Simulation summary

We ran r²SCAN+rVV10 on r²SCAN geometries on one impact of a neutral 25 eV Br atom on rearranged a-Si3N4 + F + NH system (incident along the surface normal, aim point 0.1 Å from the topmost Si, trajectory 0.69 Å from F (0.6 Å above the top) and 0.10 Å from Si (0.8 Å below the top), T = 0 K, at peak force on the projectile) (remark: not checked against measurements; one trajectory, not a mean; a learned potential made the glass) and found that its relative potential energy (reference: substrate at rest, projectile far from the surface) is 4.82 eV.